formula  system  theory  remark  In 3d XPS BE shift variability between sites where the probed atom is In (1 SD, n = 6) [eV]
a-InGaZnO4 at a low density of 5.53 g/cm³  nearest metal to an H on metal at an O vacancy holding one H (charge +1)  HSE06 ΔSCF on r2SCAN geometries  not checked against measurements; a learned potential made the glass; some sites aren't minima in HSE06; some sites include a lasting rearrangement of the glass  0.26